{"formula": "C1 Cd1 Ni2 Ru1", "sg": "P4/mmm, no. 123", "xc": "DFT (PBEsol)", "electronic density of states near the Fermi level (within about 0.2 eV) [states/eV per atom]": 0.413, "modulus of rigidity (Hill average) [GPa]": 100.9, "Young's modulus E in the Hill approximation [GPa]": 263.7, "C11 [GPa]": 354.1, "C12 [GPa]": 168.8, "C13 [GPa]": 125.7}
{"formula": "Al4 As1 Bi5 Ga2", "sg": "P3m1, no. 156", "xc": "PET-OMAD-S (machine-learned potential)", "modulus of rigidity (Hill average) [GPa]": 21.07, "Young's modulus E in the Hill approximation [GPa]": 54.47, "C11 [GPa]": 74.04, "C12 [GPa]": 28.96, "C13 [GPa]": 25.86, "C33 [GPa]": 84.10}
{"formula": "B1 RbF", "case": "-2% [110] uniaxial strain", "xc": "DFT (PBEsol)", "energy relative to the unstrained structure [meV per atom]": 0.887, "tension-positive uniaxial stress [GPa]": -0.655}
{"formula": "As3 Hf8 Ir4 P1", "sg": "Cm, no. 8", "xc": "r2SCAN meta-GGA", "density [g cm⁻³]": 13.77, "mean nearest-neighbour (NN) spacing [Å]": 2.624, "a-axis length [Å]": 10.65, "lattice parameter b [Å]": 7.669, "unit cell dimension c [Å]": 7.794, "lattice parameter β (conventional cell) [deg]": 111.6}
{"formula": "CdSn3Se4", "sg": "R-3m", "case": "R3m order with 25% unlike pairs", "xc": "HSE06 hybrid DFT", "remark": "doubtful: the gap is so narrow that the bands may be crossed or inverted", "calculated electronic band gap [eV]": 0.14}
{"formula": "Ga4 In3 P3 Sb4", "sg": "R3m, no. 160", "xc": "r2SCAN meta-GGA", "volume [Å3/atom]": 27.6}
{"formula": "O6 Si2 Ti1", "sg": "C2, no. 5", "xc": "DFT (PBEsol)", "volume [Å3/atom]": 14.7}
{"formula": "Ge1 Ni1", "sg": "C2/m, no. 12", "case": "biaxial ε_∥ = +1.5%, (001) plane", "xc": "MACE-MPA-0 (machine-learned potential)", "energy relative to the unstrained structure [meV per atom]": 4.282, "direction-averaged in-plane stress σ_ip (positive for tension) [GPa]": 3.274}
{"formula": "Bi2 Ca1 Hf1 O6", "sg": "R3, no. 146", "case": "at 8 GPa", "xc": "r2SCAN meta-GGA", "median of the optical transition energies [eV]": 6.912}
{"formula": "Ag2 F8 Sb1", "sg": "C2/m, no. 12", "xc": "DFT-LDA", "remark": "doubtful: it includes the strain energy of another functional's geometry", "ΔE_f [eV/atom]": -1.85}
{"formula": "Al2 C1 Nb6", "sg": "Immm, no. 71", "case": "in the V6Al2C lattice", "xc": "DFT (PBEsol)", "electronic density of states near the Fermi level (within about 0.2 eV) [states/eV per atom]": 0.581}
{"formula": "RuCo6Ag3", "sg": "P3m1", "case": "+3.6% uniaxial strain along [1-100]", "xc": "HSE06 hybrid DFT", "remark": "doubtful", "volume [Å3/atom]": 14.5}
{"formula": "Cr1 Mo5 Ta6", "sg": "Immm, no. 71", "xc": "r2SCAN meta-GGA", "volume [Å3/atom]": 16.3}
{"formula": "Co2 Ni9 Rh1", "sg": "P4/mmm, no. 123", "xc": "MACE-MPA-0 (machine-learned potential)", "volume [Å3/atom]": 11.3}
{"formula": "In1 Sb1 Zn1", "sg": "R3m, no. 160", "xc": "HSE06 hybrid DFT", "remark": "doubtful: it includes the strain energy of another functional's geometry", "ΔE_f [eV/atom]": 0.05}
{"formula": "chalcopyrite MgGeAs2", "case": "biaxial ε_∥ = +2.4%, (100) plane", "xc": "r2SCAN meta-GGA", "calculated electronic band gap [eV]": 1.05}